First-principles data

Crystal, Symmetry, System, Theory, Remark, Result
cubic Sr3PbF8, No. 221, on the lattice of Ca3PbF8, GGA-PBE, without LO-TO splitting, maximum zone-center phonon frequency (no LO-TO splitting) 396 cm^-1
cubic NiW2, No. 225, -, r²SCAN, -, formation energy per atom 0.87 eV/atom